DFT results

When the monoanion [CrCl<sub>4</sub>(H<sub>2</sub>O)<sub>2</sub>]⁻ in water solution (octahedral, spin multiplicity 4) is calculated with ωB97M-V/SMD//B3LYP-D4 with 12 explicit outer waters, the total intrinsic atomic orbital charge on the outer waters is 0.04 e.

We ran ωB97M-V/SMD//B3LYP-D4 with 12 explicit outer waters on [Sb(C<sub>2</sub>H<sub>4</sub>NO<sub>2</sub>)(OH)<sub>2</sub>(H<sub>2</sub>O)](aq) (roughly square pyramidal, singlet, ligand bound by 1 amine N and 1 carboxyl O; ligand, in any protonation state: glycinate) (remark: a species may have a lower form) and found that its total intrinsic atomic orbital charge on the outer waters is -0.10 e.

When the monoanion [Zn(C<sub>6</sub>H<sub>4</sub>O<sub>2</sub>)(OH)(H<sub>2</sub>O)]⁻ in water solution (tetrahedral, singlet, ligand bound by 2 phenolic O; ligand, in any protonation state: catecholate) is calculated with ωB97M-V/SMD//B3LYP-D4 with 12 explicit outer waters, the total intrinsic atomic orbital charge on the outer waters is -0.39 e.

We ran ωB97M-V/SMD//B3LYP-D4 with 12 explicit outer waters on [Ga(C<sub>2</sub>H<sub>4</sub>N<sub>4</sub>)(H<sub>2</sub>O)<sub>5</sub>]³⁺(aq) (octahedral, singlet, ligand bound by 1 ring N, protonated at ring N; ligand, in any protonation state: 3-amino-1,2,4-triazole) and found that its total intrinsic atomic orbital charge on the outer waters is 0.96 e.

We ran ωB97M-V/SMD//B3LYP-D4 with 12 explicit outer waters on [Co(C<sub>3</sub>H<sub>2</sub>O<sub>4</sub>)(H<sub>2</sub>O)<sub>4</sub>](aq) (octahedral, quartet, ligand bound by 2 carboxyl O; ligand, in any protonation state: malonate) and found that its total intrinsic atomic orbital charge on the outer waters is 0.05 e.

When [Co(C<sub>2</sub>H<sub>3</sub>O<sub>3</sub>)(H<sub>2</sub>O)<sub>4</sub>]⁺ dissolved in water (octahedral, quartet, ligand bound by 1 alcohol OH and 1 carboxyl O, protonated at coordinated alcohol O; ligand, in any protonation state: glycolate) is calculated with ωB97M-V/SMD//B3LYP-D4 with 12 explicit outer waters, the total intrinsic atomic orbital charge on the outer waters is 0.35 e.

When [Al(C<sub>5</sub>H<sub>7</sub>O<sub>2</sub>)(H<sub>2</sub>O)<sub>4</sub>]2+ in water (octahedral, singlet, ligand bound by 2 carbonyl O; ligand, in any protonation state: acetylacetonate) is calculated with ωB97M-V/SMD//B3LYP-D4 with 12 explicit outer waters, the total intrinsic atomic orbital charge on the outer waters is 0.64 e.

We ran ωB97M-V/SMD//B3LYP-D4 with 12 explicit outer waters on [Co(C<sub>2</sub>H<sub>3</sub>O<sub>2</sub>)(OH)(H<sub>2</sub>O)<sub>4</sub>](aq) (octahedral, quartet, ligand bound by 1 carboxyl O; ligand, in any protonation state: acetate) and found that its total intrinsic atomic orbital charge on the outer waters is -0.04 e.

We ran ωB97M-V/SMD//B3LYP-D4 with 12 explicit outer waters on aqueous [Zn(C6H5N3)(H2O)5]²⁺ (octahedral, singlet, ligand bound by 1 ring N, protonated at ring N; ligand, in any protonation state: benzotriazole) and found that its total intrinsic atomic orbital charge on the outer waters is 0.43 e.

We ran ωB97M-V/SMD//B3LYP-D4 with 12 explicit outer waters on aqueous [Ni(C2HO4)(H2O)5]⁺ (octahedral, triplet, ligand bound by 1 carboxyl O, protonated at carboxyl O; ligand, in any protonation state: oxalate) and found that its total intrinsic atomic orbital charge on the outer waters is 0.34 e.

When [Ru(C<sub>3</sub>H<sub>2</sub>O<sub>4</sub>)(H<sub>2</sub>O)<sub>4</sub>](aq) (octahedral, singlet, ligand bound by 2 carboxyl O; ligand, in any protonation state: malonate) is calculated with ωB97M-V/SMD//B3LYP-D4 with 12 explicit outer waters, the total intrinsic atomic orbital charge on the outer waters is 0.08 e.

We ran ωB97M-V/SMD//B3LYP-D4 with 12 explicit outer waters on aqueous [Co(HO2)(H2O)5]²⁺ (octahedral, quintet, ligand bound by 1 O, protonated at O; ligand, in any protonation state: peroxide) (remark: a ligand is largely a radical, so the oxidation state is only formal) and found that its total intrinsic atomic orbital charge on the outer waters is 0.66 e.

We ran ωB97M-V/SMD//B3LYP-D4 with 12 explicit outer waters on [Pt(SO<sub>4</sub>)(H<sub>2</sub>O)<sub>3</sub>](aq) (square planar, singlet, ligand bound by 1 sulfuryl O; ligand, in any protonation state: sulfate) and found that its total intrinsic atomic orbital charge on the outer waters is 0.22 e.

When [Ce(NH<sub>2</sub>OH)(H<sub>2</sub>O)<sub>7</sub>]³⁺(aq) (dodecahedral, doublet, ligand bound by 1 O on N, protonated at amine N; ligand, in any protonation state: hydroxylamine) is calculated with ωB97M-V/SMD//B3LYP-D4 with 12 explicit outer waters, the total intrinsic atomic orbital charge on the outer waters is 0.59 e.

When [B(C<sub>3</sub>H<sub>3</sub>O<sub>4</sub>)(OH)<sub>2</sub>(H<sub>2</sub>O)](aq) (tetrahedral, singlet, ligand bound by 1 carboxyl O, protonated at carboxyl O; ligand, in any protonation state: malonate) is calculated with ωB97M-V/SMD//B3LYP-D4 with 12 explicit outer waters, the total intrinsic atomic orbital charge on the outer waters is 0.06 e.

We ran ωB97M-V/SMD//B3LYP-D4 with 12 explicit outer waters on aqueous [Ga(C2H8N2)(H2O)4]³⁺ (octahedral, singlet, ligand bound by 2 amine N; ligand, in any protonation state: ethylenediamine) and found that its total intrinsic atomic orbital charge on the outer waters is 0.77 e.

We ran ωB97M-V/SMD//B3LYP-D4 with 12 explicit outer waters on [Pb(H<sub>2</sub>O)<sub>5</sub>]2+ in water (square pyramidal, singlet) and found that its total intrinsic atomic orbital charge on the outer waters is 0.47 e.

When [SnF(H<sub>2</sub>O)<sub>5</sub>]³⁺(aq) (S = 0 state in an octahedral environment) is calculated with ωB97M-V/SMD//B3LYP-D4 with 12 explicit outer waters, the total intrinsic atomic orbital charge on the outer waters is 1.19 e.

When the monoanion [MoO<sub>2</sub>(H<sub>2</sub>PO<sub>4</sub>)<sub>2</sub>(OH)(H<sub>2</sub>O)]⁻ in water solution (octahedral, singlet, ligand bound by 2 phosphoryl O, protonated at phosphoryl O ×4; ligand, in any protonation state: phosphate) is calculated with ωB97M-V/SMD//B3LYP-D4 with 12 explicit outer waters, the total intrinsic atomic orbital charge on the outer waters is 0.13 e.

When aqueous [Cu(C2H4N4)(H2O)2]⁺ (T-shaped, singlet, ligand bound by 1 ring N, protonated at ring N; ligand, in any protonation state: 3-amino-1,2,4-triazole) is calculated with ωB97M-V/SMD//B3LYP-D4 with 12 explicit outer waters (remark: a structure keeps a stray imaginary mode), the total intrinsic atomic orbital charge on the outer waters is 0.30 e.

When the monoanion [CrF<sub>3</sub>(OH)(H<sub>2</sub>O)<sub>2</sub>]⁻ in water solution (octahedral, spin multiplicity 4) is calculated with ωB97M-V/SMD//B3LYP-D4 with 12 explicit outer waters, the total intrinsic atomic orbital charge on the outer waters is -0.22 e.

We ran ωB97M-V/SMD//B3LYP-D4 with 12 explicit outer waters on [Cr(C<sub>6</sub>H<sub>5</sub>N<sub>3</sub>)(OH)(H<sub>2</sub>O)<sub>4</sub>]2+ in water (octahedral, quartet, ligand bound by 1 ring N, protonated at ring N; ligand, in any protonation state: benzotriazole) and found that its total intrinsic atomic orbital charge on the outer waters is 0.52 e.

When [Ga(NH<sub>3</sub>)<sub>2</sub>(OH)(H<sub>2</sub>O)<sub>3</sub>]2+ in water (S = 0 state in an octahedral environment) is calculated with ωB97M-V/SMD//B3LYP-D4 with 12 explicit outer waters, the total intrinsic atomic orbital charge on the outer waters is 0.42 e.

When aqueous [MoOF3(OH)(H2O)] (octahedral, singlet) is calculated with ωB97M-V/SMD//B3LYP-D4 with 12 explicit outer waters (remark: a species often fell apart among outer waters), the total intrinsic atomic orbital charge on the outer waters is 0.27 e.

When [Ge(H<sub>2</sub>O)<sub>3</sub>]2+ in water (three-coordinate pyramidal, singlet) is calculated with ωB97M-V/SMD//B3LYP-D4 with 12 explicit outer waters, the total intrinsic atomic orbital charge on the outer waters is 0.71 e.

We ran ωB97M-V/SMD//B3LYP-D4 with 12 explicit outer waters on the monoanion [RuF(OH)<sub>3</sub>(H<sub>2</sub>O)<sub>2</sub>]⁻ in water solution (octahedral structure, 2S + 1 = 2) and found that its total intrinsic atomic orbital charge on the outer waters is -0.42 e.

When the monoanion [PbCl<sub>3</sub>(H<sub>2</sub>O)]⁻ in water solution (seesaw-shaped, spin multiplicity 1) is calculated with ωB97M-V/SMD//B3LYP-D4 with 12 explicit outer waters, the total intrinsic atomic orbital charge on the outer waters is -0.18 e.

When [GaI(H<sub>2</sub>O)<sub>5</sub>]2+ in water (S = 0 state in an octahedral environment) is calculated with ωB97M-V/SMD//B3LYP-D4 with 12 explicit outer waters, the total intrinsic atomic orbital charge on the outer waters is 0.76 e.

We ran ωB97M-V/SMD//B3LYP-D4 with 12 explicit outer waters on [Ce(HO<sub>2</sub>)<sub>2</sub>(OH)(H<sub>2</sub>O)<sub>3</sub>](aq) (capped trigonal prismatic, doublet, ligand bound by 2 O and 1 OH, protonated at O and coordinated O; ligand, in any protonation state: peroxide) and found that its total intrinsic atomic orbital charge on the outer waters is -0.13 e.

We ran ωB97M-V/SMD//B3LYP-D4 with 12 explicit outer waters on aqueous [Zn(C2H4NO2)(H2O)4]⁺ (octahedral, singlet, ligand bound by 1 amine N and 1 carboxyl O; ligand, in any protonation state: glycinate) and found that its total intrinsic atomic orbital charge on the outer waters is 0.24 e.

When [Ir(NH<sub>3</sub>)<sub>3</sub>(H<sub>2</sub>O)<sub>3</sub>]³⁺(aq) (S = 0 state in an octahedral environment) is calculated with ωB97M-V/SMD//B3LYP-D4 with 12 explicit outer waters, the total intrinsic atomic orbital charge on the outer waters is 0.70 e.

We ran ωB97M-V/SMD//B3LYP-D4 with 12 explicit outer waters on aqueous [Ce(HO2)(H2O)7]³⁺ (capped square antiprismatic, singlet, ligand bound by 1 O and 1 OH, protonated at coordinated O; ligand, in any protonation state: peroxide) and found that its total intrinsic atomic orbital charge on the outer waters is 0.88 e.